First-principles data

RPBE//rev-vdW-DF2 gives C6H6* on Mo(111) (slab area 1.2 × 10⁻¹⁴ cm² per cell) (remark: not checked against measurements) an average chemisorption or physisorption energy per adsorbate at 0.8 per nm², negative if bound of -0.43 eV, an average chemisorption or physisorption energy per adsorbate at 1.7 per nm², negative if bound of -0.36 eV, an average chemisorption or physisorption energy per adsorbate at 2.5 per nm², negative if bound of -0.13 eV and an average chemisorption or physisorption energy per adsorbate at 3.3 per nm², negative if bound of 0.46 eV.
CCSD(T)//ωB97X-D3(BJ) predicts that the gas-phase dissociative electron attachment e⁻ + Ir(EtCp) → Ir⁻ + EtCp (remark: not checked against measurements; some of this molecule's thresholds have a large triples correction) has a thermochemical reaction threshold ΔE(0 K) of 1.45 eV.
optB88-vdW//rev-vdW-DF2 gives the reaction Mo((CH3)3CN)* → Mo* + (CH3)3CN* on Mo/N-terminated β-Mo2N(001) (remark: this method puts whole depositions too far uphill; the program warned about an electronic state) a reaction energy with each species adsorbed separately of 0.34 eV.
RPBE predicts that Σ3 (112)[1-10] symmetric tilt grain boundary of CsCl-structured NiAl with substitutional Ru on Al sites (areal solute density 1.24 atoms/nm²) (remark: not checked against measurements; a lower, rearranged form isn't counted) has a lowest segregation energy relative to the same kind of site in bulk NiAl (negative if bound) of -0.48 eV.
hybrid DFT (HSE06) gives a-InZnO_x (In:Zn = 1:2) (remark: a learned potential made the glass) an In contribution to the conduction band minimum of 22 %, a Zn contribution to the conduction band minimum of 31 % and an O contribution to the conduction band minimum of 47 %.
HSE06 ΔSCF on r²SCAN+rVV10 geometries gives a C atom (bonded to 3 H and Al; one of 2 alike) of intact adsorbed AlMe2(OiPr) on amorphous InGaZnO4 surface with OH at an areal density of 6.9 nm⁻² (coverage = 0.86/nm2) (remark: not checked against measurements; one small patch, and a learned potential made the glass; the surface is metastable, as it has a lower form; a bond of the surface opens) a C 1s XPS chemical shift vs. gas-phase DMAI (its C bonded to 3 H and Al) of -1.46 eV.
r²SCAN+rVV10 gives Al_2 cluster supported on a WS2 monolayer (lowest total energy among the structures sampled, no cluster-surface reaction) (remark: this method missed its lab check) an average adatom–adatom binding energy per atom of the cluster, isolated-adatom reference (positive = attractive) of 0.37 eV, an E_(N−1) + E_1 − E_N (adsorbed clusters and isolated adatom) of 0.74 eV, an excess energy per atom relative to the bulk metal of 2.27 eV and an E_bind per atom, free-atom reference (positive = stable) of 1.46 eV.
r²SCAN+rVV10 predicts that rs-MgO (16-f.u. supercell, 2 Mg replaced with Be) (fully strained (111) epitaxial film on NbN, one quasi-random configuration, SG P1) (remark: not checked against measurements) has an average length of the bonds to beryllium of 1.607 angstrom, a shortest bond distance involving beryllium of 1.575 angstrom, an effective coordination number of Be of 3, a greatest distance of any Be atom from its ideal site of 0.98 angstrom, an average length of the bonds to magnesium of 2.138 angstrom and a shortest bond distance involving magnesium of 2.006 angstrom.
harmonic transition-state theory on optB88-vdW//rev-vdW-DF2 gives breakdown of AlH2(CH2CHCH2) already adsorbed on Al/Rh-terminated RhAl(110) into AlH2* and CH2CHCH2* (remark: the same calculation in rev-vdW-DF2 missed its lab check on barriers) a log10 of the forward rate coefficient in s⁻¹ at 200 °C of 7.0, a log10 of the forward rate coefficient in s⁻¹ at 300 °C of 7.6, a log10 of the forward rate coefficient in s⁻¹ at 400 °C of 8.1, a log10(k_rev/s⁻¹) at 300 °C, per site at unit coverages of 8.0 and a reactive sticking coefficient at 300 °C (log10) of 0.0.
DFT (r2SCAN) predicts that an O atom (bonded to 2 In and 2 Ga; 3.11 Å from the defect) at interstitial H (charge -1; as a hydroxyl; nearest metals Ga at 2.5 Å, Ga at 2.6 Å, Ga at 2.6 Å, Ga at 2.6 Å and In at 2.6 Å) in amorphous multicomponent oxide with In, Ga and Zn cations in a mole ratio of 1:2:1 (remark: such values missed their lab check; a learned potential made the glass; metals trap two of the electrons, and in HSE06 such forms are almost never as stable as charge +1) has a C_Q(¹⁷O) of 1.75 MHz and an asymmetry η_Q of the quadrupole coupling tensor of 0.34.
DFT (r2SCAN) predicts that a N–N defect pair (N_O–N_O) in α-Al2O3 (R-3c) (most favourable atomic arrangement for each defect charge) (remark: not checked against measurements) has a defect relaxation volume for q = 0 of 4.0 Å^3, a biaxial strain coefficient of the formation energy, (001) plane, tensile strain positive, charge state q = 0 of -173 meV/%, a rate of change of the formation energy with uniaxial-stress tensile strain along [100], q = 0, lowest value over orientations of -88 meV/% and a strain sensitivity of the defect formation energy under [100] uniaxial tensile stress, signed maximum over orientations (q = 0) of -26 meV/%.
ωB97M(2)//PBE0-D3(BJ) gives the gas-phase reaction Zn(OiPr)2 + H2O → Zn(OH)(OiPr) + iPrOH (remark: not checked against measurements; the saddle lies below the separated products; the reactants first form a complex; the barrier from the reactants' complex may be much higher) a one-step activation enthalpy at 298 K relative to the separated reactants of -19.5 kJ mol⁻¹.
DFT (PBEsol) gives interfacial Cl at coincident Rh(111)/w-AlN(000-1) (N-terminated) (area per solute 0.75 nm², supercell with 4:3 surface cells, rotation angle 30°, in-plane strains in AlN of -0.1% and -0.1%) (remark: the same calculation in r2SCAN missed its lab check; an idealized interface, with no sites tried inside the AlN; includes a transfer of charge that parted faces wouldn't have) an effect of solute on work of separation, per solute atom, Rice-Wang (positive = cohesion-enhancing, negative = embrittling), AlN-side fracture surface carrying the solute of -2.57 eV.
r²SCAN+rVV10 predicts that the reaction SnCl2(g) → SnCl2* (addition to dangling bonds; the Sn atom bridges the two sites) at neighbouring atoms of two dimers in one row (bare Ge and bare Ge) on clean Si(001)-(2×1) (slab model with a 2.36 nm² lateral cell) (remark: not checked against measurements; one of the step's bonds has already formed) has a pre-reaction adsorption energy, negative when bound of -2.41 eV.
rev-vdW-DF2//r²SCAN+rVV10 predicts that the reaction Cl* + H* → HCl(g) (recombinative desorption; both atoms leave one Si atom) with both atoms from the first of two neighbouring top atoms that aren't dimerised (SiH-Cl and GeH-H) on H-terminated Si(001)-(2×1) except at the reaction site (slab model with a 2.36 nm² lateral cell) (remark: r2SCAN+rVV10 missed its lab check on barriers) has a forward activation energy of 2.43 eV and an energy barrier of the reverse surface reaction, from adsorbed products of 0.58 eV.
r²SCAN+rVV10 predicts that an inhibitor layer of 3-hexyne (bound by hexyne + H* → C6H11*) on W native oxide, modeled as a-WO3 with 4.1 OH/nm² (1.46 nm² of surface per supercell) (remark: this method missed its lab check on layers' densities and losses; one patch of a glass that a learned potential made) has a saturation packing density, limited by available sites or by a loss of over 0.5 eV in energy gain relative to the first molecule of 2.7 molecules per nm².
DFT (r2SCAN) predicts that vacancy-assisted Al migration in molybdenum silicide (MoSi2) (I4/mmm) (on the Si sublattice, in a pair with one Si vacancy) (remark: not checked against measurements; may not be converged with the cell's size) has a solute–vacancy binding enthalpy at 0 K (positive when the pair is bound) of -0.22 eV.
DFT (PBEsol) predicts that yttrium gallium carbide (Y3GaC) (Pm-3m) (at the r2SCAN equilibrium geometry) (remark: its Fermi surface is small, so slight doping could change this greatly) has a resistivity–mean free path product, constant-λ approximation of 251 ×10⁻¹⁶ Ω m².
optB88-vdW//rev-vdW-DF2 predicts that the reaction Ir(CO)2* → Ir(CO)* + CO* on Ir(111) (remark: the same calculation in rev-vdW-DF2 missed its lab check) has a forward activation barrier from the adsorbed reactant of 0.30 eV.
RPBE//rev-vdW-DF2 gives Ti(C6H6)(NH3)/TiN(100) with mixed N/Ti termination (remark: the same calculation in rev-vdW-DF2 missed its lab check) a formation energy referenced to solid Ti and gas-phase CH4, NH3 and H2 of 7.67 eV.
r²SCAN+rVV10 predicts that AlCl3 adsorbed on AlN(10-10), with one F on each top Al and one H on each top N (coverage 1.08 per nm², intact) has a min. d(Al–F), adsorbate Al to surface F of 1.86 angstrom, a shortest hydrogen bond donated by surface N-H groups, H···Cl distance of 2.58 angstrom and a largest adsorption-induced change in Al-Cl bond length of 0.052 angstrom.
HSE06 + Boltzmann transport with a constant mean free path gives pyrite-type PdSb2 (at the r2SCAN equilibrium geometry) (remark: the same calculation in r2SCAN missed its lab check) an ordinary low-field Hall coefficient R_H at 295 K (negative for electrons) of 8.12 ×10⁻¹⁰ m³/C.
hybrid DFT (HSE06) gives wurtzite AlN in which Hf replaces 4.17% of the cations and C replaces 4.17% of the anions (fully relaxed, single Al46Hf2C2N46 SQS) (remark: the same calculation in r2SCAN+rVV10 missed its lab check) an electronic dielectric constant in the basal plane of 4.34 and an electronic dielectric constant along [0001] of 4.58.
PBE0-D3(BJ) predicts that gaseous [Cu(OEt)]2 has a shortest center-to-ligand Cu-O distance of 1.803 angstrom, an upper end of the range of central Cu to ligand O distances of 1.903 angstrom, an IAO partial charge of the central Cu atom of 0.69 e, an atoms-in-molecules (AIM) charge of the central Cu atom of 0.60 e and a M···M distance (M = central atom) of 2.324 angstrom.
r²SCAN+rVV10 gives the reaction O-WF5* + GeH4 → O-WHF4* + GeH3F (ligand swap with a co-reactant; following O-H* + WF6 → O-WF5* + HF; the grafted W is bonded to one O of the surface) on hydroxylated α-cristobalite SiO2(101) with 4.9 single silanols per nm² (slab model with a 1.63 nm² lateral cell) (remark: not checked against measurements) a pre-reaction adsorption energy, negative when bound of -0.28 eV, a reaction energy ΔE, separated reactants → separated products of 1.34 eV, a reaction energy from separated reactants to separated products, best site found of 1.18 eV, an E(adsorbed products) − E(separated reactants), before desorption of 0.54 eV and an E_des of the gaseous product of 0.80 eV.
r²SCAN+rVV10 gives one Ti atom on free-standing monolayer GaSe with one Se vacancy in the upper face (remark: not checked against measurements; may not be converged; leaving the opening costs more; a lower state that displaces an atom of the sheet isn't counted) a through-sheet diffusion barrier from the deepest site of 2.08 eV.
PBE0-D3(BJ)/SMD//B3LYP-D4 with no outer waters predicts that the formation of [Ge(H3SiO4)(OH)3] and H2O from [Ge(OH)4] and H4SiO4 in aqueous solution (ligand, in any protonation state: silicate) (remark: not checked against measurements, and ωB97M-V/SMD's mean absolute error on binding constants is 8.1 log units) has a log10(K_eq) at T = 25 °C of -0.7.
DFT (r2SCAN) predicts that an N vacancy near the SiO2/GaN interface, polar faces of GaN (3.9 Å into the GaN from interface 1, the Ga face, (0001), of GaN against SiO2, at a site bonded to 4 Ga, Fermi level at the VBM of GaN, against N2 molecules) (remark: one site in one model; not converged with the cell's size; not checked against measurements) has a defect formation energy in charge state +3 of 1.88 eV.
hybrid DFT (HSE06) predicts that Hg substituting for In (Hg_In) in bixbyite In2O3 (most favourable atomic arrangement for each defect charge) (remark: not checked against measurements) has an acceptor ionization energy (0/-) of 1.56 eV, a pressure coefficient of the (0/-1) charge transition level with respect to the valence band edge of 15 meV/GPa and a pressure coefficient of the depth of the (0/-1) charge transition level below the conduction band edge of 22 meV/GPa.
LC-ωPBE-D3(BJ)/SMD//B3LYP-D4 gives the aqueous cleavage of the Si-N bond of Si(NH2)F2-NHSiH3 (a cluster model of silicon nitride) by H3PO4 (3 further explicit waters, etchant at 1 mol/L, associative path) (remark: this method missed its lab check) a ΔG_RC relative to isolated reactants (T = 25 °C) of 23.5 kJ mol⁻¹, a free energy of intermediate 1 (adduct) at 25 °C with respect to the separated reactants of -35.0 kJ mol⁻¹, a ΔG(separated reactants → transition state 2) for forming the Si–O bond at 25 °C of -1.3 kJ mol⁻¹, a ΔG of the second intermediate vs. separated reactants (adduct, 25 °C) of -21.9 kJ mol⁻¹, a G_rel of the 3rd intermediate (adduct, T = 25 °C, zero at isolated reactants) of -59.5 kJ mol⁻¹ and a ΔG(separated reactants → adduct Int4) at 25 °C of -74.5 kJ mol⁻¹.
harmonic transition-state theory on RPBE//rev-vdW-DF2 gives AlH3Cl_ads → AlH2Cl_ads + H_ads on aluminum-terminated RuAl(100) a log10 of the forward rate coefficient in s⁻¹ at 200 °C of 4.5, a log10 of the forward rate coefficient in s⁻¹ at 300 °C of 6.2, a log10 of the forward rate coefficient in s⁻¹ at 400 °C of 7.3 and a log10(k_rev/s⁻¹) at 300 °C, per site at unit coverages of 8.9.
transition-state theory on r²SCAN+rVV10 predicts that the etch step (*Ge)2(*GeH)GeH + H2(g) → (*Ge)2GeH2 + *GeH2 (H2 breaking the Ge-Ge dimer bond) on Ge(100)(2×1) with two H atoms per dimer (one on each Ge) (simulation box with 1.28 nm² in-plane area) (remark: this method missed its lab check on barriers) has a log10 of the reaction rate per free site in s⁻¹ from the gas phase at 1 Torr and 25 °C of -30.4, a log10 of the reaction rate per free site in s⁻¹ from the gas phase at 1 Torr and 250 °C of -14.9 and a log10 of the reaction rate per free site in s⁻¹ from the gas phase at 1 Torr and 600 °C of -6.5.